Calculated properties

- amorphous InGaZnO4, O atom (bonded to 2 In, 1 Ga and 1 Zn; to 1 In, 1 Ga and 1 Zn without the defect; 2.45 Å from the defect) at an O vacancy (charge +2; the missing O was bonded to 3 In and 1 Zn; nearest metals In at 2.2 Å, In at 2.4 Å, Zn at 2.5 Å, In at 2.5 Å and Zn at 3.1 Å): DFT (r2SCAN) (remark: not checked against measurements; a learned potential made the glass; without the cell's charged background, about 0.2 eV higher per unit of positive charge; with the core hole its sign may differ) initial-state O 1s core-level binding energy shift relative to the O average in the defect-free film 0.95 eV, initial-state oxygen 1s core-electron binding energy minus that of the same atom without the defect 0.90 eV